{"compound": "regular Si-Si bond near the Si4O5N2/Si(001) interface", "system": "1.0 Å into the Si from interface 1, total charge 0, reaction: Si-Si + NH3 → Si-NH2 + H-Si", "method": "RPBE", "remark": "one path at one site in one model; not checked against measurements", "initial-state energy relative to the isolated neutral site and gas-phase NH3 [eV]": 0.44, "ETS − E(site⁰) − E(NH3, gas) [eV]": 2.83, "formation energy of the final state from the neutral site and gas-phase NH3 [eV]": 1.35}